K3BAs2 (C2/c), P substituting for As, 1 in 8 by GGA-PBEsol -> substitution energy E_sub -0.18 eV
Ag2GeS3 (Cmc21, No. 36), substitutional gallium impurity at the germanium site, 1 in 6 by WC (remark: doubtful: it includes the strain energy of another functional's geometry) -> substitution energy E_sub -0.57 eV
ScPtGa (P31m, No. 157), substitutional cadmium impurity at the gallium site, 1 in 9 by r²SCAN -> substitution energy E_sub 0.92 eV
B2 RuSi, substitutional copper impurity at the ruthenium site, 1 in 16 by r²SCAN+rVV10 -> substitution energy E_sub 2.70 eV
Pb8Sn2S5Se5 (P-1, No. 2), substitutional antimony impurity at the tin site, 1 in 4 by r²SCAN (remark: doubtful) -> substitution energy E_sub 1.10 eV
InAl5P4Sb2 (P1, No. 1), substitutional arsenic impurity at the phosphorus site (site 2 of 4), 1 in 12 by r²SCAN -> substitution energy E_sub 0.09 eV
SrAg8Ga4 (P-1, No. 2), substitutional indium impurity at the silver site (10-fold site), 1 in 16 by GGA-PBEsol -> substitution energy E_sub 0.27 eV
chalcopyrite-type ZnGeP2, substitutional chromium impurity at the zinc site, 1 in 8 by MACE-MPA-0 (machine-learned potential) -> substitution energy E_sub 0.99 eV